Simulation summary

## aqueous reaction of water with the HfO₂ model cluster Hf(OH)₃-OHf(OH)₃ that breaks the Hf–O bond, 6 extra explicit H2O, pure water, hydrolysis reaction
PBE0-D3(BJ)/SMD//B3LYP-D4 results
remark: this method missed its lab check; the metal has fewer neighbors than in many solids, so may react far more easily than its film; the metal may hold too few waters; ωB97M-V's barriers on metals are below measured ones; forms with a further bridge, which can be much lower, were left out
maximum Gibbs energy rise from the reactants or any minimum to a later transition state at 25 °C: 51.5 kJ mol⁻¹
log10 of the Eyring rate constant per bond (s⁻¹) in pure water at 25 °C: 3.8

## substitutional F at the O site in amorphous InGaZnO₄ quenched at 3 K/ps, O site, original bond lengths 1.98 Å (Zn) and 2.15, 2.17, 2.19 Å (In)
DFT-HSE06 results
remark: a learned potential made the glass; not checked against measurements; one site in one model
Fermi level, counted upwards from the conduction band minimum, at which the ion takes two electrons and parts into a neutral O vacancy and a distant ion (charge +1): 0.83 eV

## a-GaZnO (Ga:Zn = 5:1), Ga atom (bonded to 4 O; 2.45 Å from the defect) at interstitial H (charge -1; as H on metal; nearest metals Ga at 1.5 Å, Ga at 2.5 Å, Ga at 2.8 Å, Ga at 2.9 Å and Ga at 2.9 Å)
DFT-r2SCAN results
remark: not checked against measurements; a learned potential made the glass; usually not the lowest form at this charge; includes a lasting rearrangement of the glass; without the cell's charged background, about 0.2 eV higher per unit of positive charge; with the core hole its sign may differ
initial-state Ga 1s core-level binding energy shift relative to the Ga average in the defect-free film: 0.33 eV
change in the atom's initial-state Ga 1s binding energy on introducing the defect: -0.06 eV

## gaseous HfCl2I, name: dichloroiodohafnium
G0W0@ωB97X-D3(BJ)//ωB97X-D3(BJ) results
remark: not checked against measurements
binding energy of occupied level 1, counted from the highest, with levels of like energy grouped: 7.9 eV
binding energy of occupied level 2, counted from the highest, with levels of like energy grouped: 10.5 eV
binding energy of occupied level 3, counted from the highest, with levels of like energy grouped: 11.5 eV
binding energy of occupied level 4, counted from the highest, with levels of like energy grouped: 12.4 eV
binding energy of occupied level 5, counted from the highest, with levels of like energy grouped: 12.7 eV
binding energy of occupied level 6, counted from the highest, with levels of like energy grouped: 13.2 eV

## SH/H-terminated Ge(100)-(2×1) (one of each per dimer, all SH on the same side of the dimer row), gain peak (mostly the symmetric C-H stretch of CH3 bonded to Si) in the infrared difference spectrum (after less before, reacting groups only, field normal to the surface, 20 cm-1 line width) of the step S-H* + SiMe3(NMe2) → S-SiMe3* + HNMe2, cell covering 1.3 square nanometres
r2SCAN+rVV10 results
remark: the product may have lower forms
wave number (harmonic): 3014 cm⁻¹

## one Zr atom filling a single Si vacancy 3.0 Å beneath the Co/Si-terminated (100) facet of CoSi
BEEF-vdW on rescaled rev-vdW-DF2 geometries results
remark: the same calculation in rev-vdW-DF2 missed its lab check on pure metals
energy change on moving the impurity to this site from an equivalent site 4.4 Å below the surface: -0.15 eV

## the gas-phase silylation Ru(acac)2(CO)2 + SiH2Cl2 → Ru(SiHCl2)(acac)(CO)2 + Hacac, Hacac: acetylacetone (enol), acac: acetylacetonate
PW6B95-D3(BJ)//ωB97X-D3(BJ) results
remark: not checked against measurements
enthalpy of reaction at 298 K: -20.9 kJ mol⁻¹

## Si(100)-(2×1) surface with one NH₂ and one H per dimer (all NH₂ on the same side of the dimer row), etch step (*Si)2(*SiH)Si(NH2) + HF(g) + HF(g) → (*Si)2SiF(NH2) + *SiH2 + HF(g) (HF breaking the Si-Si dimer bond, with a second HF as the proton's relay), computational cell spanning 1.18 nm² in the surface plane
rev-vdW-DF2//r2SCAN+rVV10 results
remark: r2SCAN+rVV10 missed its lab check on barriers; a higher saddle may lie on the way; the relay never takes the proton
reaction barrier measured from the adsorbed initial state: 1.82 eV
TS energy relative to isolated reactants: 0.18 eV
ΔE‡_rev (from an intermediate): 1.96 eV

## wurtzite AlN alloyed with In and Gd at 12.5% and 12.5% of the cation sites, respectively, no applied stress, one quasirandom Al₃₆In₆Gd₆N₄₈ supercell, single-domain homogeneous reversal by way of the h-BN-type structure
DFT-PBEsol results
remark: not checked against measurements
barrier height for polarization switching: 233.3 meV per formula unit
total energy change on polarization reversal with the dopant configuration frozen: 1.3 meV per formula unit
spontaneous polarisation along c, taken as half the switched charge: 121.0 μC/cm2

## 4H-silicon carbide (P6₃mc, #186), defect pair of B incorporated on the C sublattice and Al incorporated on the Si sublattice, 4H polytype, charge -1, spin 1/2, on the hexagonal site of Si and the quasi-cubic site of C, about Cs symmetry, nucleus: Si with 3 C at 1.89 to 1.90 Å and 1 B at 1.91 Å, 1.91 Å from the atom with the most spin
DFT-HSE06 results
remark: the isotropic part lacks core polarization
²⁹Si HFC Axx (principal value of smallest magnitude): 19.7 MHz
²⁹Si principal hyperfine coupling constant (intermediate in magnitude): 21.9 MHz
²⁹Si HF tensor principal value Aii (largest in magnitude): 24.2 MHz

## TaN (P-62m), Cd migration by the interstitial mechanism
RPBE on r2SCAN geometries results
remark: not checked against measurements; may not be converged with the cell's size
dissolution energy of Cd at the rate-limiting saddle point (reference: bulk cadmium): 13.69 eV

## the aqueous equilibrium [Rh(NH3)5(H2O)]³⁺ + NH3 ⇌ [Rh(NH3)6]³⁺ + H2O
ωB97M-V/SMD//B3LYP-D4 with no outer waters results
remark: this method missed its lab check; the method's mean absolute error on like measurements is 9.3 log units
base-10 logarithm of the binding constant K at 25 °C: 9.4
standard Gibbs free energy of reaction at 25 °C: -53.9 kJ mol⁻¹

## cleavage of the Si–Cl bond in the Si(SiH₃)₃–Cl cluster model of halogen-etched silicon by OH⁻ in aqueous solution, 4 additional explicit water molecules, 1 M etchant, associative mechanism
PBE0-D3(BJ)/SMD//B3LYP-D4 results
remark: this method missed its lab check; the change with temperature is unreliable; rough, as its top isn't a saddle
log₁₀(k_TST/s⁻¹) per bond (80 °C, [etchant] = 1 M): 6.4

## ligand-exchange pathway from MoO₂(CH₃)Br + Al(CH₃)₃ to MoO₂(CH₃)₂ + Al(CH₃)₂Br in the gas phase
transition-state theory with Eckart tunneling on ωB97M-V//ωB97X-D3(BJ) results
remark: not checked against measurements; a lower saddle may exist; overstated, as the saddle lies below the reactants
log10(k∞/k_coll) at 100 °C: -0.8
log10(k∞/k_coll) at 200 °C: -2.1
log10(k∞/k_coll) at 300 °C: -2.9
log10(k∞/k_coll) at 400 °C: -3.4

## fluorinated monoclinic HfO₂(001) with 7.6 × 10¹⁴ bridging F atoms/cm², Al atom (bonded to 3 Cl, and to O of the surface) of intact adsorbed AlCl3, surface coverage 0.95 nm⁻²
HSE06 ΔSCF on r2SCAN+rVV10 geometries results
remark: its lab check passed, but had no case like this; one of several forms of this termination; the surface is metastable, as it has a lower form; its calibration, in a metal, may not carry over
binding energy Eb of the aluminum 2p3/2 level with respect to the vacuum level of the surface without adsorbates (calibrated to one measured line): 80.76 eV

## reaction Pt(CH3)2(cod)* + H* → Pt(CH3)(cod)* + CH4* on Pt(111), cod: 1,5-cyclooctadiene
RPBE//rev-vdW-DF2 results
activation energy relative to the separately adsorbed reactants: 0.77 eV